First-principles data

At the r2SCAN+U level, V3NbO10 [P4] shows a crystal density of 3.77 g/cm3 and an energy relative to competing phases of 13 meV atom⁻¹.
At the r2SCAN level, SnTiF6 [P1] shows a crystal density of 3.97 g/cm3, an energy relative to competing phases of 10 meV atom⁻¹ and a cohesive energy per atom of 4.85 eV/atom.
According to r2SCAN+rVV10, CuTlSe4 [Pna2_1] has a crystal density of 6.36 g/cm3 and a cohesive energy per atom of 3.05 eV/atom.
According to r2SCAN, NaZnBr3 [R-3] has a crystal density of 4.13 g/cm3, an energy relative to competing phases of 82 meV atom⁻¹ and a cohesive energy per atom of 2.58 eV/atom.
At the LDA level, Mo4TcSiB2 [I4/mcm] shows a crystal density of 9.18 g/cm3, an energy relative to competing phases of 39 meV atom⁻¹ and a N(EF) of 0.69 per eV per atom.
According to r2SCAN, Pa3AgN4Se2 [R3m] has a crystal density of 9.32 g/cm3, an energy relative to competing phases of 15 meV atom⁻¹ and a cohesive energy per atom of 6.33 eV/atom.
According to r2SCAN, Sn2Cs4Br3Cl9 [Cmm2] has a crystal density of 3.67 g/cm3, an energy relative to competing phases of 4 meV atom⁻¹ and a cohesive energy per atom of 3.09 eV/atom.
In the lab, TiO (NaCl type, Fm-3m) shows a density of 4.93 g/cm³ (vacancies on both sublattices). At the PBEsol level, TiO [P-62m] shows a crystal density of 5.27 g/cm3, an energy relative to competing phases of -73 meV atom⁻¹ and a N(EF) of 0.11 per eV per atom.
At the r2SCAN level, ScHS [P-6m2] shows a crystal density of 3.47 g/cm3, an energy relative to competing phases of -62 meV atom⁻¹ and a cohesive energy per atom of 4.67 eV/atom.
In the lab, SnO2 (rutile, P42/mnm) shows a cohesive energy of 330 kcal/mol. In the lab, SnO2 (tetragonal, P42/mnm) shows a density of 6.9 g/cm³. At the r2SCAN level, anatase-type SnO2 shows a crystal density of 6.13 g/cm3, an energy relative to competing phases of 86 meV atom⁻¹ and a cohesive energy per atom of 4.76 eV/atom.
At the r2SCAN level, Al3GaTa6 [Amm2] shows a crystal density of 12.34 g/cm3, an energy relative to competing phases of 22 meV atom⁻¹, a cohesive energy per atom of 6.40 eV/atom and a N(EF) of 0.28 per eV per atom.
According to r2SCAN+D3, Mo4BS8Br3 [P-6] has a crystal density of 4.27 g/cm3 and an energy relative to competing phases of 18 meV atom⁻¹.
At the r2SCAN level, Sm3O7P [C2/m] shows a crystal density of 6.11 g/cm3 and an energy relative to competing phases of -24 meV atom⁻¹.
According to r2SCAN, GaInNa2Ge4 [Cc] has a crystal density of 4.84 g/cm3, an energy relative to competing phases of 15 meV atom⁻¹ and a cohesive energy per atom of 3.03 eV/atom.
At the r2SCAN level, Ni2Al2GeSi [Pnma] shows a crystal density of 5.33 g/cm3, an energy relative to competing phases of 37 meV atom⁻¹, a cohesive energy per atom of 4.63 eV/atom and a N(EF) of 0.28 per eV per atom.
According to r2SCAN, Ga2Zn15Y2 [R-3m] has a crystal density of 7.24 g/cm3, an energy relative to competing phases of 11 meV atom⁻¹, a cohesive energy per atom of 2.17 eV/atom and a N(EF) of 0.21 per eV per atom.
According to r2SCAN, Nd3Au3As4 [I-43d] has a crystal density of 9.63 g/cm3 and an energy relative to competing phases of 90 meV atom⁻¹.
According to r2SCAN, W2PrSi2C [P4/mmm] has a crystal density of 9.88 g/cm3, an energy relative to competing phases of 24 meV atom⁻¹ and a N(EF) of 0.36 per eV per atom.
According to r2SCAN, In2CuLiTe4 [I-4] has a crystal density of 5.31 g/cm3, an energy relative to competing phases of 6 meV atom⁻¹ and a cohesive energy per atom of 2.99 eV/atom.
According to r2SCAN, InIrCa4 [C2/c] has a crystal density of 4.39 g/cm3, an energy relative to competing phases of -9 meV atom⁻¹, a cohesive energy per atom of 3.41 eV/atom and a N(EF) of 0.39 per eV per atom.
In the lab, La2Te3 (I-43d) shows a cohesive energy of 4.76 eV per atom (heats of formation). In the lab, La2Te3 (Th3P4-defect structure, I-43d) shows a density of 6.6 g/cm³. At the r2SCAN+rVV10 level, La2Te3 [Pnma] shows a crystal density of 6.42 g/cm3, an energy relative to competing phases of -72 meV atom⁻¹ and a cohesive energy per atom of 5.08 eV/atom.
In experiments on CoWB (Pnma), the density is 13.69 g/cm³. According to PBEsol, CoWB [Pnma] has a crystal density of 14.02 g/cm3, an energy relative to competing phases of -56 meV atom⁻¹ and a N(EF) of 0.21 per eV per atom.
At the r2SCAN level, KNa3(N3)4 [P422] shows a crystal density of 2.13 g/cm3, an energy relative to competing phases of 27 meV atom⁻¹ and a cohesive energy per atom of 3.96 eV/atom.
At the r2SCAN level, Sn4SbPTe4 [C2/m] shows a crystal density of 6.29 g/cm3, an energy relative to competing phases of 78 meV atom⁻¹, a cohesive energy per atom of 2.94 eV/atom and a N(EF) of 0.02 per eV per atom.
At the r2SCAN level, VGaAgNa3O4 [R3m] shows a crystal density of 4.91 g/cm3, an energy relative to competing phases of 130 meV atom⁻¹, a cohesive energy per atom of 4.24 eV/atom and a N(EF) of 0.15 per eV per atom.
According to r2SCAN+rVV10, HgTaHS2 [P-6m2] has a crystal density of 8.31 g/cm3, an energy relative to competing phases of 24 meV atom⁻¹ and a cohesive energy per atom of 4.30 eV/atom.
At the r2SCAN+U level, W2TiO6 [P4_2/mnm] shows a crystal density of 8.38 g/cm3 and an energy relative to competing phases of 15 meV atom⁻¹.
At the r2SCAN+rVV10 level, TaCs3Te2S2 [Pnma] shows a crystal density of 4.58 g/cm3 and a cohesive energy per atom of 4.03 eV/atom.
At the PBEsol level, GaNi3Ge2 [P6/mmm] shows a crystal density of 7.88 g/cm3, an energy relative to competing phases of 18 meV atom⁻¹ and a N(EF) of 0.36 per eV per atom.
At the r2SCAN level, Be3Tc [Pm-3m] shows a crystal density of 5.41 g/cm3, an energy relative to competing phases of 55 meV atom⁻¹, a cohesive energy per atom of 4.70 eV/atom and a N(EF) of 0.35 per eV per atom.
At the r2SCAN+U level, WMg4O5 [I4/m] shows a crystal density of 6.08 g/cm3 and an energy relative to competing phases of 343 meV atom⁻¹.
According to r2SCAN+rVV10, NO2NbF6 [Cmmm] has a crystal density of 3.24 g/cm3, an energy relative to competing phases of -67 meV atom⁻¹ and a cohesive energy per atom of 4.55 eV/atom.